Computed values

## LiSc [P4/nmm, #129], (100) surface plane, film thickness 6.4 Å
DFT-PBEsol results
electronic density of states near the Fermi level (within about 0.2 eV): 1.143 states/eV per atom

## Si4TaTi3 [Pmmm, #47], Ge atom occupying a Si lattice site (site 2 of 2), 1 of 16 replaced
DFT (r2SCAN) results
remark: doubtful: it includes the strain energy of another functional's geometry
ΔE_sub: 0.23 eV

## C5Mo2NbW2 [P3m1, #156], Ti atom occupying a W lattice site (site 2 of 2), 1 of 8 replaced
DFT (r2SCAN) results
electronic density of states near the Fermi level (within about 0.4 eV): 0.366 states/eV per atom

## AgAuLi2O2 [Fmmm, #69], neutral Au vacancy, 36-site supercell, all Δμ = 0 relative to the elemental phases
DFT-PBEsol results
formation enthalpy: 0.91 eV

## C2GeSi3 [I-4m2, #119], (100) surface plane, film thickness 8.2 Å
DFT-PBEsol results
vacuum work function: 4.53 eV

## Hf3S4Se2 [Cm, #8]
DFT (LDA) results
remark: doubtful
CBM effective mass: 0.49 m₀

## GeNaO5Ta [C2/c, #15], neutral Ta vacancy, 32-site supercell, all Δμ = 0 relative to the elemental phases
DFT-PBEsol results
formation enthalpy: 18.87 eV

## BiSbTe3 [R3m, #160], 2D form, 3 ML
LDA+SOC results
vacuum work function: 5.05 eV

## HfTi2VO8 [Cmm2], Bi substituting for Ti (site 2 of 2), 1 in 4
DFT (r2SCAN) results
cell parameter a: 7.074 angstrom
length of lattice vector b: 6.581 angstrom
c lattice constant: 6.153 angstrom
mean dopant–neighbour distance over the 6 closest atoms: 2.291 angstrom
per-atom volume change ΔV/V_0: 10.59 %

## Mo2W [Fmmm, #69]
DFT-PBEsol results
cell parameter a: 3.138 angstrom
length of lattice vector b: 4.439 angstrom
c lattice constant: 13.30 angstrom
mass density: 13.48 g/cm³
mean nearest-neighbour (NN) spacing: 2.711 angstrom
minimum atomic pair distance r_min: 2.707 angstrom

## NbS3SeW [P3m1, #156]
PBE+D3(BJ) results
cell parameter a: 3.259 angstrom
c lattice constant: 12.13 angstrom

## AuCuInSn [P3m1, #156]
MACE-MPA-0 (machine-learned potential) results
remark: doubtful: the cell and its end members may not have kept one structure
ΔE_mix vs. P-3m1 AuCuSn2 and P-3m1 AuCuIn2: 1.911 meV/atom

## Cs4S2SnTe2 [Cmm2, #35]
PET-OMAD-S (machine-learned potential) results
max. Γ phonon freq. (computed cell): 327.8 cm^-1

## Br6PbSn [R3, #146], 2D form, 1L
PBE+D3(BJ) results
remark: doubtful
ionization energy: 6.93 eV

## CuPt-ordered GaAlAs2 [R3m]
PET-OMat-S (machine-learned potential) results
atomic volume: 23.7 Å³/atom

## α-cristobalite SiO2 [P41212], (001) surface, 5.2 Å film
DFT (LDA) results
mean nearest-neighbour (NN) spacing: 1.561 angstrom
height difference between the highest and lowest nuclei in the film: 3.652 angstrom
minimum atomic pair distance r_min: 1.515 angstrom